Simulation summary

Compound & Functional & Remark & Result \\
\hline
one H atom adsorbed on clean p(2×2)-reconstructed Si(100) with asymmetric dimers & transition-state theory on rev-vdW-DF2 with r2SCAN+rVV10's prefactor & the same calculation in r2SCAN+rVV10 missed its lab check on barriers; the search for paths was incomplete & rate per path of hopping in the easiest direction (25 °C) 2.2e-14 s⁻¹; rate per path of hopping in the easiest direction (100 °C) 5.4e-09 s⁻¹; rate per path of hopping in the easiest direction (250 °C) 0.0079 s⁻¹; rate per path of hopping in the easiest direction (400 °C) 21 s⁻¹ \\
single Ag adatom on a pseudomorphic Ag monolayer on Ru(0001) & transition-state theory on r2SCAN+rVV10 & not checked against measurements; the added element's arrangement is assumed; only a scale, as the barrier is under 3 kT & rate per path of hopping in the easiest direction (25 °C) 2.4e+11 s⁻¹; rate per path of hopping in the easiest direction (100 °C) 3.3e+11 s⁻¹; rate per path of hopping in the easiest direction (250 °C) 4.8e+11 s⁻¹; rate per path of hopping in the easiest direction (400 °C) 5.9e+11 s⁻¹ \\
Rh adatom on Cu(100) & transition-state theory on PBEsol with r2SCAN+rVV10's prefactor & the same calculation in r2SCAN+rVV10 missed its lab check on barriers & rate per path of hopping in the easiest direction (25 °C) 0.00015 s⁻¹; rate per path of hopping in the easiest direction (100 °C) 0.29 s⁻¹; rate per path of hopping in the easiest direction (250 °C) 1700 s⁻¹; rate per path of hopping in the easiest direction (400 °C) 210000 s⁻¹ \\
single Cu atom adsorbed on clean GaAs(110) & transition-state theory on HSE06//r2SCAN+rVV10 with r2SCAN+rVV10's prefactor & the same calculation in r2SCAN+rVV10 missed its lab check on barriers; the adatom is metastable, as it's lower once it enters or rearranges the surface; only a scale, as the barrier is under 3 kT & rate per path of hopping in the easiest direction (250 °C) 2.1e+11 s⁻¹; rate per path of hopping in the easiest direction (400 °C) 3.6e+11 s⁻¹ \\
isolated Ru adatom on W(110) with 25% In in the top layer & transition-state theory on r2SCAN+rVV10 & not checked against measurements; the added element's arrangement is assumed & rate per path of hopping in the easiest direction (25 °C) 2.2e-19 s⁻¹; rate per path of hopping in the easiest direction (100 °C) 3.8e-13 s⁻¹; rate per path of hopping in the easiest direction (250 °C) 5e-06 s⁻¹; rate per path of hopping in the easiest direction (400 °C) 0.044 s⁻¹ \\
single adatom of Mo on the Ir(111) substrate capped with one pseudomorphic Pt layer & transition-state theory on RPBE with r2SCAN+rVV10's prefactor & not checked against measurements; functionals disagree on its spin; the added element's arrangement is assumed; only a scale, as the barrier is under 3 kT & rate per path of hopping in the easiest direction (400 °C) 1.6e+11 s⁻¹ \\
a single Co adatom on one layer of pseudomorphic Ta on Mo(110) & transition-state theory on PBEsol with r2SCAN+rVV10's prefactor & not checked against measurements; functionals disagree on its spin; the added element's arrangement is assumed & rate per path of hopping in the easiest direction (25 °C) 76 s⁻¹; rate per path of hopping in the easiest direction (100 °C) 9600 s⁻¹; rate per path of hopping in the easiest direction (250 °C) 2.4e+06 s⁻¹; rate per path of hopping in the easiest direction (400 °C) 5.1e+07 s⁻¹ \\
isolated Ru adatom on Ta(110) with 25% Al in the top layer & transition-state theory on RPBE with r2SCAN+rVV10's prefactor & not checked against measurements; the added element's arrangement is assumed & rate per path of hopping in the easiest direction (25 °C) 8.4e-06 s⁻¹; rate per path of hopping in the easiest direction (100 °C) 0.029 s⁻¹; rate per path of hopping in the easiest direction (250 °C) 310 s⁻¹; rate per path of hopping in the easiest direction (400 °C) 54000 s⁻¹ \\
lone ruthenium atom on rhodium (111) carrying 25% of a monolayer of iodine & transition-state theory on RPBE & not checked against measurements; the adatom is metastable, as it's lower once it enters or rearranges the surface; functionals disagree on its spin; the added element's arrangement is assumed; the prefactor is assumed, and may be tenfold off & rate per path of hopping in the easiest direction (25 °C) 2.2e+06 s⁻¹; rate per path of hopping in the easiest direction (100 °C) 5.4e+07 s⁻¹; rate per path of hopping in the easiest direction (250 °C) 2.3e+09 s⁻¹; rate per path of hopping in the easiest direction (400 °C) 1.9e+10 s⁻¹ \\
single B atom adsorbed on clean TiN(100) & transition-state theory on rev-vdW-DF2 with r2SCAN+rVV10's prefactor & the same calculation in r2SCAN+rVV10 missed its lab check on barriers & rate per path of hopping in the easiest direction (25 °C) 1.1e-06 s⁻¹; rate per path of hopping in the easiest direction (100 °C) 0.0063 s⁻¹; rate per path of hopping in the easiest direction (250 °C) 120 s⁻¹; rate per path of hopping in the easiest direction (400 °C) 29000 s⁻¹ \\
Ru adatom on Co(10-10) & transition-state theory on RPBE & the same calculation in r2SCAN+rVV10 missed its lab check on barriers & rate per path of hopping in the easiest direction (25 °C) 1.1e+11 s⁻¹ \\
a single Ru adatom on Ni(111) & transition-state theory on r2SCAN+rVV10 with RPBE's prefactor & this method missed its lab check on barriers & rate per path of hopping in the easiest direction (25 °C) 8.2e+10 s⁻¹ \\
a single Mo adatom on monolayer WS2 & transition-state theory on r2SCAN+rVV10 & this method missed its lab check on barriers; functionals disagree on its spin; only a scale, as the barrier is under 3 kT & rate per path of hopping in the easiest direction (100 °C) 1.6e+11 s⁻¹; rate per path of hopping in the easiest direction (250 °C) 3.3e+11 s⁻¹; rate per path of hopping in the easiest direction (400 °C) 4.9e+11 s⁻¹ \\
a single Rh adatom on bare InP(110) & transition-state theory on HSE06//r2SCAN+rVV10 with r2SCAN+rVV10's prefactor & the same calculation in r2SCAN+rVV10 missed its lab check on barriers; it lies within the top layers, so is no ordinary adatom & rate per path of hopping in the easiest direction (25 °C) 500000 s⁻¹; rate per path of hopping in the easiest direction (100 °C) 1.1e+07 s⁻¹; rate per path of hopping in the easiest direction (250 °C) 3.6e+08 s⁻¹; rate per path of hopping in the easiest direction (400 °C) 2.5e+09 s⁻¹ \\
adsorbed Mg monomer on clean θ-TaN(0001) (Ta-terminated) & transition-state theory on r2SCAN+rVV10 with rev-vdW-DF2's prefactor & this method missed its lab check on barriers; the slab's magnetism may be an artefact & rate per path of hopping in the easiest direction (25 °C) 8.5e+09 s⁻¹; rate per path of hopping in the easiest direction (100 °C) 2.8e+10 s⁻¹; rate per path of hopping in the easiest direction (250 °C) 1.1e+11 s⁻¹ \\
Au adatom on Ti(0001) & transition-state theory on r2SCAN+rVV10 with PBEsol's prefactor & this method missed its lab check on barriers; only a scale, as the barrier is under 3 kT & rate per path of hopping in the easiest direction (250 °C) 1.8e+11 s⁻¹; rate per path of hopping in the easiest direction (400 °C) 2.9e+11 s⁻¹ \\